Simulation summary

trigonal Cd3Ga3Te2SeI3 (P31m, #157) by MS-PBEl -> hole mass (harmonic mean over directions) 0.397 m_e
trigonal B3GaN4 (P3m1, #156) by LDA -> hole mass (harmonic mean over directions) 0.933 m_e
MgPb2S3 (Immm) by TASK (remark: doubtful) -> hole mass (harmonic mean over directions) 0.408 m_e
Cd2Zn2Se3Te (R3m) by r2SCAN -> hole mass (harmonic mean over directions) 0.265 m_e
LaPdSb (F-43m) by r2SCAN -> hole mass (harmonic mean over directions) 0.175 m_e
orthorhombic cesium rubidium platinum hydride (CsRb3Pt2H4) (Amm2, #38) by HISS (remark: doubtful) -> hole mass (harmonic mean over directions) 1.438 m_e
cubic barium ruthenium indium oxide (Ba2RuInO6) (Fm-3m, #225) by r2SCAN (remark: not the ground state; doubtful) -> hole mass (harmonic mean over directions) 2.219 m_e
YSc2AlN4 (Pmmm) by r2SCAN -> hole mass (harmonic mean over directions) 0.396 m_e
monoclinic La2TeSeS (P2/m, #10) by r2SCAN+D3(BJ) (remark: doubtful) -> hole mass (harmonic mean over directions) 1.054 m_e
orthorhombic Be2PN3 (Cmc2_1, #36) by rMS-RPBEl -> hole mass (harmonic mean over directions) 0.969 m_e
K2Ag2TiS4 (C222) by PBEsol -> hole mass (harmonic mean over directions) 0.759 m_e, shear modulus (Hill average) 8.30 GPa, Young's modulus (Hill average) 22.69 GPa, Poisson's ratio (Hill average) 0.366, longitudinal speed of sound in a polycrystal 3.312 km/s
orthorhombic barium magnesium oxide (BaMgO2) (Cmcm, #63) by r2SCAN -> hole mass (harmonic mean over directions) 1.452 m_e, highest zone-centre vibration of the computed cell 688.5 cm⁻¹
Ga4NPSbAs (I-4) by PBEsol (remark: doubtful) -> hole mass (harmonic mean over directions) 0.172 m_e
trigonal strontium tantalum sulfide (SrTa2S6) (P-31m, #162) by r2SCAN+D3(BJ) -> hole mass (harmonic mean over directions) 0.686 m_e
tetragonal strontium copper oxide (SrCu2O4) (I4_1/a, #88) by LDA (remark: doubtful) -> hole mass (harmonic mean over directions) 6.303 m_e
triclinic sodium lithium tin oxide (NaLi3Sn2O6) (P1, #1) by r2SCAN (remark: doubtful) -> hole mass (harmonic mean over directions) 2.296 m_e
rhombohedral lithium gold hydride (LiAuH2) (R-3m, #166) by vdW-DF2 -> hole mass (harmonic mean over directions) 0.271 m_e, shear modulus (Hill average) 14.86 GPa, Young's modulus (Hill average) 38.00 GPa, elastic constant C11 41.95 GPa, elastic constant C12 18.53 GPa
trigonal Cs3ClI2 (P-3m1, #164) by TM -> hole mass (harmonic mean over directions) 1.695 m_e
orthorhombic ordered ZnS0.8Te0.2 (Imm2, #44) by PBEsol -> hole mass (harmonic mean over directions) 0.419 m_e, shear modulus (Hill average) 32.02 GPa, Young's modulus (Hill average) 83.48 GPa, highest zone-centre vibration of the computed cell 329.5 cm⁻¹, Poisson's ratio (Hill average) 0.304, longitudinal speed of sound in a polycrystal 4.934 km/s
AlRhF6 (R-3) by r2SCAN (remark: doubtful) -> hole mass (harmonic mean over directions) 6.221 m_e
monoclinic lithium indium oxide (Li5InO4) (P2/m, #10) by mBEEF (remark: doubtful) -> hole mass (harmonic mean over directions) 1.883 m_e
trigonal titanium tin platinum sulfide (Ti2SnPtS8) (P3m1, #156) by r2SCAN+rVV10 -> hole mass (harmonic mean over directions) 2.014 m_e
triclinic NaCuHgGeSSe3 (P1, #1) by r2SCAN -> hole mass (harmonic mean over directions) 0.305 m_e
tetragonal Na2CdGeS4 (I-4, #82) by LDA (remark: doubtful) -> hole mass (harmonic mean over directions) 0.626 m_e